First-principles data

crystal & space group & case & theory & result \\
\hline
SrInAlGe2 & P3m1 & - & rev-vdW-DF2 & density of electronic states g(E) within roughly 0.2 eV on either side of the Fermi level 0.133 states/eV per atom \\
TiSi2C3 & P3m1, trigonal & at 10 GPa & r2SCAN & minimum optical phonon frequency ω_min at the Γ point (imaginary modes negative) 134.3 cm⁻¹; isotropic average of the lattice thermal conductivity tensor at 300 K 147.6 W/(m·K); κL (⊥ c, 300 K) 187.2 W/(m·K); isotropic average of the lattice thermal conductivity tensor at 300 K in the absence of isotopic disorder 170.8 W/(m·K) \\